Computed values

Al1 S3 Si1 (space group P3̄1m)
functional: r2SCAN
hole eff. mass (directional harmonic avg.): 0.501 m_0
G_VRH: 48.53 GPa
Hill Young's modulus EH: 119.7 GPa
second-order elastic constant C11: 175.9 GPa
second-order elastic constant C12: 49.07 GPa
second-order elastic constant C13: 34.49 GPa

Br5 Fr2 Nb1 Se1 (space group I4mm)
functional: HSE06
remark: doubtful
hole eff. mass (directional harmonic avg.): 1.994 m_0